[r²SCAN] monoclinic SiP2O7 [P21/c], (001) surface, ending in O over O, from the bulk band edges: ionization energy = 10.72 eV
[r2SCAN+rVV10] Tl₂Sn(BO₃)₂ [R3̄m]: formation energy = -1.94 eV/atom